At the DFT (r2SCAN) level, the Cu(111)–Rh(111) junction of two fcc metals (energetically best of 3 small realizations, bottom/top, coincidence cell of 13:12 surface cells, strained by ≤ 1.1%, close-packed directions 16° apart, ≈50% of atoms swapped at random between the two planes in contact) (remark: the mixing is imposed, and needn't be stable) shows a minimum Cu–Rh separation between the underlying Cu and the overlying Rh of 2.44 Å. At the DFT (r2SCAN) level, the Cu-doped Σ3 (111)[1-10] coherent twin grain boundary of fcc Rh (Rh-site substitution, solute areal density 3.2 nm⁻²) shows a shortest Cu-Rh contact of 2.67 Å, a net atomic charge of the Cu solute from Bader analysis of 0.23 e and a segregation-induced normal expansion of the grain boundary, relative to the undecorated boundary of -0.03 Å.